First-principles data

Calculations on gaseous PtBr2(CO) (name: dibromo(carbonyl)platinum) with binary-encounter-Bethe (BEB) theory on Hartree-Fock orbitals with an ωB97M-V threshold (remark: not checked against measurements; Hartree-Fock's electronic state may differ from DFT's) yield a ⟨σ_ion v⟩ for Maxwellian electrons at kT_e = 2 eV of 4.1e-16 m³/s, a ⟨σ_ion v⟩ for Maxwellian electrons at kT_e = 3 eV of 3.4e-15 m³/s, a ⟨σ_ion v⟩ for Maxwellian electrons at kT_e = 5 eV of 2.2e-14 m³/s and a ⟨σ_ion v⟩ for Maxwellian electrons at kT_e = 10 eV of 1.1e-13 m³/s.
With hybrid DFT (HSE06), we obtain for a vacancy of O next to a vacancy of O in HfO2 (space group Pca21) (in its lowest form at each charge) (remark: the supercell may bias an open shell's anisotropy; not checked against measurements) a change in defect formation energy at -1.5% volumetric strain under hydrostatic deformation, charge state +1, Fermi level at the VBM of -64 meV, a change in defect formation energy at +1.5% volumetric strain under hydrostatic deformation, charge state +1, Fermi level at the VBM of 45 meV, a change in defect formation energy at -2% biaxial strain in the (001) plane for charge state +1, with the Fermi level at the VBM of -104 meV, a change in defect formation energy at +2% biaxial strain in the (001) plane for charge state +1, with the Fermi level at the VBM of 10 meV, a strain-induced shift in formation energy for charge state q = +1 with E_F at the valence band maximum, uniaxial stress along [100], ε = -1% of -15 meV and a strain-induced shift in formation energy for charge state q = +1 with E_F at the valence band maximum, uniaxial stress along [100], ε = +1% of 5 meV.